First-principles data

Calculations on Ge at the Σ9 (114)[1-10] symmetric tilt grain boundary in fcc Rh (one solute atom per 1.23 nm²) with r²SCAN (remark: not checked against measurements; the host has moments that may be an artifact; the fracture surfaces are metastable) yield a FS segregation energy with the solute in its most stable site on either fracture surface, substitutional site in bulk Rh as zero (negative = bound) of -1.45 eV.
Calculations on Ag at the Rh/TiN coincidence phase boundary with (111) planes facing each other and Ti-terminated TiN (one solute per 1.00 nm² of interface, lattice-matched at 16:13 surface cells with a 13.9° twist, mismatch strain of -0.4% and -0.4% taken up by TiN) with r²SCAN (remark: not checked against measurements; an idealized interface, with no sites tried inside the TiN; the conductor would break within itself first) yield a free-surface segregation energy of a solute from a substitutional site in bulk Rh to the Rh fracture surface (negative if bound) of -1.14 eV.